- C in Fd-3m, Bi_C, defect charge of +1: HSE06 hybrid DFT (remark: from a small supercell, whose images affect the defect strongly) bismuth–carbon distance for the 4 closest carbon neighbors 1.91 Å, Bi–C stretching force constant for the 4 nearest C neighbors 35.4 eV/Å²